{"formula": "TaTiC", "sg": "No. 160", "case": "Hf atom occupying a Ta lattice site (HfTa) (site 1 of 2), on 1 of 8 sublattice sites", "xc": "DFT-r2SCAN", "energy of substitution [eV]": -0.16}
{"formula": "CuAgBaSb2", "case": "(100) surface slab, approximately 7 Å thick, indexed in the ordered unit cell, with Co on the outermost Cu sites", "xc": "DFT-HSE06", "theoretical bandgap [eV]": 0.00}
{"formula": "V2CrMn", "sg": "Fm-3m", "case": "(110) surface, 8.1 Å film", "xc": "DFT (LDA)", "remark": "doubtful: it includes the strain energy of another functional's geometry", "surface formation energy [J/m²]": 3.48}
{"formula": "Ga4Rh3", "sg": "No. 166", "case": "Ir atom occupying a Rh lattice site (IrRh) (14-fold site), on 1 of 12 sublattice sites", "xc": "DFT-HSE06", "energy of substitution [eV]": 0.71}